| compound | space group | case | method | remark | substitution energy E_sub [eV] |
|---|---|---|---|---|---|
| AsB12P | R3m | C substitutional on B (C_B) (site 1 of 4), 1 in every 48 substituted | r2SCAN+D3(BJ) | doubtful: it includes the strain energy of another functional's geometry | 3.07 |